Calculated properties

perovskite SrTaNO2 (I4/mcm), +4.5% biaxial strain in the (100) plane, other dimensions held by DFT-PBE => calculated band gap 0.97 eV [expt.: unstrained SrTaNO2 (I4/mcm): band gap = 2.1 eV]